Simulation summary

- In₄Al₄Se₇S [Pm]: rev-vdW-DF2 formation energy -0.67 eV per atom
- In₃BiSSeTe₄ [Cm]: LDA formation energy -0.32 eV per atom